Simulation summary

Task: estimate the LAK result for α-Ti (P63/mmc) (+0.5% biaxial strain in the (11-20) plane).
Answer: density of states within about 0.2 eV of the Fermi level 0.825 states/eV per atom and mean Fermi velocity 3.234 10⁵ m/s